Calculated properties

* adsorbate-free CoSi2(111) cut to expose an intact Si-Co-Si sandwich layer, Cl atom (in Cl2Sn; bonded to Sn, and to Si of the surface; one of 2 alike) of reacted SnCl4 (split into Cl2Sn (on Co and Si) and 2 × Cl (on Co and Si)), coverage 0.91 per nm²: r2SCAN+rVV10 (remark: other products may be lower) chlorine–tin bond length 2.77 Å, chlorine–silicon bond distance to the surface 2.22 Å, height along the surface normal, measured from the adsorbate-free slab's topmost heavy atom 2.1 Å